First-principles data

BN in F-43m, recoiling N atom, bonded to 4 B, 184-atom cell at 0 K, kicked along [-0.08 -1 -0.75], 33° from pointing at a bonded neighbour, on a line that passes 0.4 Å from the N atom 2.5 Å ahead, one trajectory after a recoil of 32.6 eV | r²SCAN (remark: not checked against measurements) | trajectory maximum of E_pot − E_pot(perfect crystal) 26.45 eV
disilicon dinitride oxide (Si2N2O), Si PKA, sinoite structure, c < b < a, PKA bonded to 3 N and 1 O, 200-atom cell, 0 K, recoil along [-1 0.3 -0.33], 23° from the nearest bond direction, impact parameter 0.6 Å to the O atom 1.5 Å ahead, single trajectory at E_PKA = 32.6 eV | HSE06 on r2SCAN geometries (remark: not checked against measurements) | trajectory maximum of E_pot − E_pot(perfect crystal) 27.00 eV
antimony telluride (Sb2Te3), Te PKA, tetradymite structure, PKA bonded to 6 Sb, 140-atom supercell at 0 K, r2SCAN+rVV10 lattice constants, recoil direction [0.07 -1 0.93 0.13], 47° off the nearest bond direction, impact parameter 1.9 Å to the Te atom 4.0 Å ahead, single trajectory at a PKA energy of 13.1 eV | PBEsol on r2SCAN geometries (remark: not checked against measurements) | trajectory maximum of E_pot − E_pot(perfect crystal) 8.46 eV